{"compound": "YP3O9", "space_group": "P2_1/m", "method": "DFT-r2SCAN", "hole mass parallel to the c-axis [m0]": 4.9, "mh* (∥ b) [m0]": 16}